First-principles data

We ran DFT (r2SCAN) on the (101) surface of YPtGe (Pnma) and found that its surface energy is 1.18 J/m².
We ran r2SCAN+rVV10 on GaPd2Ba(101) surface (Pnma) and found that its surface energy is 0.75 J/m².
We ran r2SCAN+rVV10 on Ti3Hf(10-11) surface (P6/mmm) and found that its surface energy is 2.32 J/m².
We ran DFT (r2SCAN) on Hg3Ca4Sb(110) surface (Im-3m) and found that its surface energy is 0.61 J/m².
We ran DFT (PBEsol) on Ni3Zr2Si(0001) surface (P6_3/mmc) (spin-restricted) and found that its surface energy is 2.15 J/m².
We ran DFT (r2SCAN) on V23Sc4Ge24Sb(11-1) surface (C2) and found that its surface energy is 1.66 J/m².
We ran DFT (PBEsol) on NiAs-type titanium monosulphide(20-21) surface and found that its surface energy is 1.48 J/m².
When perovskite IrSrO3(120) surface (Pnma) is calculated with DFT (r2SCAN), the surface energy is 1.26 J/m².